Computed values

When a (101)-cut slab of ZrRh$_{5}$Al$_{4}$ (approximately 9 Å thick, indexed in the unit cell of the ordered structure) is calculated with optPBE-vdW, the mean density of states in a window of roughly ±0.2 eV centred on E$_{F}$ is 0.429 states/eV per atom. When monoclinic RhSbO$_{4}$(010) [P2$_{1}$/c, #14] (slab thickness = 9.2 Å) is calculated with DFT-PBEsol, the surface energy σ is 1.4 J/m². We ran DFT (LDA) on ZrTi3C2S2 [P3m1] and found that its mean density of states in a window of roughly ±0.4 eV centred on E$_{F}$ is 0.302 states/eV per atom. When tetragonal VHfTaO$_{6}$(100) [P4$_{2}$nm, #102] (slab thickness = 7.1 Å) is calculated with hybrid DFT (HSE06), the E$_{vac}$ − E$_{VBM}$ is 6.7 eV. We ran HISS on the (100) surface of LaNiAgSi2 [P4/nmm] (4.2 Å film) (remark: doubtful: it includes the strain energy of another functional's geometry) and found that its surface energy σ is 1.4 J/m². When tetragonal Nb$_{2}$Si(101) [I4/mcm, #140] (slab thickness = 7.8 Å) is calculated with PET-OMat-S (machine-learned potential), the surface energy σ is 2.3 J/m². We ran MACE-MPA-0 (machine-learned potential) on a neutral O vacancy (site 4 of 4) in monoclinic YLuTa$_{2}$O$_{8}$ [C2, #5] (relative to the pure elements, supercell of 24 atoms) and found that its formation energy is 6.2 eV. We ran DFT (LDA) on a neutral In-on-As antisite defect (next to 2 Al and 2 In) in tetragonal ordered In$_{0.75}$Al$_{0.25}$As [P$\bar{4}$m2, #115] (relative to the pure elements, supercell of 32 atoms) (remark: doubtful: it includes the strain energy of another functional's geometry) and found that its formation energy is 2.1 eV. When a substitutional Zn impurity at the Au site in orthorhombic gold(II) fluoride (AuF$_{2}$) [Cmce, #64] (substitution level 1/8) is calculated with r²SCAN+D3(BJ) (remark: doubtful: the cells may differ in a second way, such as a distortion that only some of them made, so their differences needn't come from the stated change), the energy of substitution is -4.1 eV. When a neutral Pt-on-Ru antisite defect in tetragonal RuPt$_{4}$Pd [P4/mmm, #123] (54-atom simulation cell) is calculated with DFT-PBEsol, the mean density of states in a window of roughly ±0.4 eV centred on E$_{F}$ is 1.323 states/eV per atom. We ran DFT-PBEsol on perovskite SmRhO$_{3}$(100) (slab thickness = 5.7 Å) and found that its largest local spin magnetic moment μ$_{spin}$ is 5.040 Bohr magnetons. We ran DFT (r2SCAN) on neutral interstitial O in monoclinic ordered Ge$_{0.5}$Si$_{6.5}$C [Cm, #8] (32-atom simulation cell) and found that its maximum host-atom displacement Δr$_{max}$ is 0.465 angstrom.